DFT (r2SCAN) run on Zn₂MgS₃ (space group Cmc2₁) finished: density = 3.38 g/cm³, energy above competing phases = 16 meV/atom, cohesive energy = 3.44 eV/atom
DFT (r2SCAN) run on Hg (space group Pm-3m) finished: density = 12.25 g/cm³, cohesive energy = 0.46 eV/atom, states at Fermi level = 0.297 per eV per atom [experimental value: Hg (solid, R-3m): density = 14.2 g/cm³ (solid), cohesive energy = 68 kJ/mol]
DFT (r2SCAN) run on GaEuSi (space group P6̄m2) finished: density = 6.27 g/cm³, energy above competing phases = -7 meV/atom, cohesive energy = 3.87 eV/atom, states at Fermi level = 0.50 per eV per atom
DFT (r2SCAN) run on SnAu₆La₂ (space group P3̄m1) finished: density = 12.85 g/cm³, energy above competing phases = 32 meV/atom, cohesive energy = 4.21 eV/atom, states at Fermi level = 0.41 per eV per atom